Simulation summary

CsMnTiS3 (P-1) | r²SCAN | hole effective mass at 14 degrees from the crystallographic a direction: 4.8 m0 | m_h* (14° from c*): 5.7 m0
tin(II) methylphosphonate (P21/c) | r2SCAN+rVV10 | E_hull: 0.0 meV atom⁻¹ | cohesive energy of the solid: 4.58 eV/atom | mass density: 3.19 g/cm^3 | ΔE_f with SOC: -1.214 eV/atom
PtPb (P63/mmc) | r²SCAN | imaginary part of the interband dielectric function at 3 eV: 10 | imaginary part of the interband dielectric function at 5 eV: 6.8
C7H5Br2O2Re (P21/m) | r2SCAN+rVV10 | occupation n_5d per Re atom: 5.5 | mean energy of the filled rhenium 5d states measured from the valence band edge: -3.12 eV | occupation n_1s per H atom: 0.6 | mean energy of the filled hydrogen 1s states measured from the valence band edge: -6.90 eV | occupation n_2p per C atom: 2.6 | mean energy of the filled carbon 2p states measured from the valence band edge: -5.75 eV